Computed values

Crystal; Space group; System; Method; Remark; Result
ZrGe; Cmcm, #63; -; LDA; -; softest optical mode frequency at q = 0 (negative if unstable) 101.3 cm-1
CdZn3S3Te; Cm; -1.5% uniaxial strain along [100]; mBJ; -; computed Eg 1.60 eV
MnAl₂S₂Se₂; P1, #1; -; BEEF-vdW; -; net spin moment 0.71 Bohr magnetons per atom
ZrPt₂Cu; I4/mmm, #139; -; EAM (force field); doubtful: it relaxed to a cell whose proportions differ from the given one's by over 8%; softest optical mode frequency at q = 0 (negative if unstable) 95.11 cm-1
CuInAl3GaO8; R3m; -; r2SCAN; without LO-TO splitting; ω_max(Γ) 782 cm-1
Ni₄PtAl₅; P4/mmm, #123; -; HSE06; -; bulk modulus B0 176 GPa
SrMgAu₂In₂; P3̄m1, #164; -; PBEsol; -; softest optical mode frequency at q = 0 (negative if unstable) 44.37 cm-1
W₂N; Pnnm, #58; -; HISS+SOC; -; density of electronic states g(E) within roughly 0.2 eV on either side of the Fermi level 0.411 states/eV per atom
CsK₂BiF₆; R3, #146; -; SevenNet-l3i5 (machine-learned potential); -; V/N 22.2 Å³ per atom
LaCuAl; Imm2, #44; -; PBEsol; -; V/N 20.8 Å³ per atom
L12 TaRh₃; Pm3̄m, #221; under uniaxial strain of -1.2% in the [001] direction; r2SCAN; -; computed Eg 0.00 eV
Cs4H4TeS3; Cm; -; LDA; doubtful: it includes the strain energy of another functional's geometry; enthalpy of formation -0.72 eV atom⁻¹
InAlBP₃; P3m1, #156; -; r2SCAN; -; computed Eg 0.41 eV
In₂AgZn; P4mm, #99; -; LDA; -; V/N 19.3 Å³ per atom
MgPtCuIn; F4̄3m, #216; -; PBEsol+SOC; -; "density of electronic states g(E) within roughly 0.2 eV on either side of the Fermi level 0.297 states/eV per atom; average Fermi velocity 10.73 10⁵ m/s; Hill shear modulus 29.11 GPa; Young's modulus (Voigt–Reuss–Hill average) 80.97 GPa; elastic tensor component C11 131.0 GPa; elastic tensor component C12 119.8 GPa"
HfGaAl₂; P4/mmm, #123; -; optB88-vdW; -; density of electronic states g(E) within roughly 0.2 eV on either side of the Fermi level 0.458 states/eV per atom
Zr₃As₄; I4̄3d, #220; -; r2SCAN; without LO-TO splitting; ω_max(Γ) 221 cm-1
Sr2RuCuSi2; P-4m2; -; PET-MAD-S 1.6 (machine-learned potential); -; softest optical mode frequency at q = 0 (negative if unstable) 97.55 cm-1
InAl4Sb3As2; R3m; on the lattice of GaAl4Sb3As2; WC; -; computed direct gap Eg,dir 0.617 eV
In₅AlSb₃As₃; P3m1, #156; -; PET-OMat-S (machine-learned potential); -; enthalpy of formation -0.16 eV atom⁻¹
In₂MnMgF₆; Fm3̄m, #225; -; MACE-MPA-0 (machine-learned potential); -; "polycrystalline longitudinal sound velocity 4.672 km/s; aggregate shear-wave velocity VS 2.442 km/s; elastic-constant Debye temperature TD 328.0 K"
Ag₂TaNb₅O₁₆; P1, #1; -; PBEsol; -; enthalpy of formation -2.39 eV atom⁻¹
Hf₂Mn₃Ga; R3̄m, #166; -0.5% biaxial strain parallel to (0001); HSE06; -; "density of electronic states g(E) within roughly 0.2 eV on either side of the Fermi level 0.457 states/eV per atom; E_strain 0.914 meV atom⁻¹; mean in-plane normal stress in the tension-positive convention -2.039 GPa"
Ba2LaAu; P4/mmm; -; BEEF-vdW; -; enthalpy of formation -0.28 eV atom⁻¹
TiNi₅Sb; P4/mmm, #123; -; r2SCAN; -; "basal-plane resistivity due to electron-phonon scattering at room temperature 61.04 μΩ·cm; ρph(300 K) along c 111.4 μΩ·cm; EPC constant λ 0.447; electronic mean free path ℓ at room temperature 3.994 nm"
RbKAuAs; P2₁/m, #11; -; HSE06; -; computed Eg 1.60 eV
SrCaGe₂Se₄; P2/m, #10; (001) plane strained biaxially by +2.4%, remaining dimensions unchanged; optB88-vdW; -; computed Eg 1.31 eV
MnCo₂Ga₃; P4/mmm, #123; -2.4% biaxial strain parallel to (110); PBEsol; -; "density of electronic states g(E) within roughly 0.2 eV on either side of the Fermi level 0.439 states/eV per atom; spin polarisation of the electronic states near the Fermi level -3.75 %; highest spin moment of any atom 2.209 Bohr magnetons; E_strain 13.55 meV atom⁻¹; mean in-plane normal stress in the tension-positive convention -8.024 GPa"
CuVO₃; Cmcm, #63; -; HISS; doubtful; computed direct gap Eg,dir 2.027 eV
Rb₂KTeH; P4/mmm, #123; uniaxial strain ∥ [100]: +3%, transverse dimensions constant; r2SCAN; without LO-TO splitting; ω_max(Γ) 708 cm-1
IrAuSn₄; P4/mmm, #123; -; PET-OMat-S (machine-learned potential); -; enthalpy of formation -0.22 eV atom⁻¹
WCuAl; Imma; -; optB88-vdW; -; density of electronic states g(E) within roughly 0.2 eV on either side of the Fermi level 0.326 states/eV per atom